DFT results

TiIr₂RhAl₄ (space group R3̄m) / PET-OMat-S (machine-learned potential) (remark: not the ground state) / average volume per atom: 14 Å³ per atom
L12 Pt₃Al, Pd on the Al site, 25% Pd-doped / r2SCAN / lattice parameter a: 3.902 Å / average distance from the impurity site to the 12 nearest atoms: 2.781 Å / change in average atomic volume: 0.945 %
Bi2SbGaTe6, sheet / r²SCAN+SOC (remark: doubtful) / E_vac − E_VBM: 5.2 eV
Ti₂Ga (space group Cmcm), Hf on the Ti site (next to 6 Ga and 6 Ti), 4.17% Hf-doped / r2SCAN / D(E) averaged from about 0.4 eV below to about 0.4 eV above EF: 0.928 states/eV per atom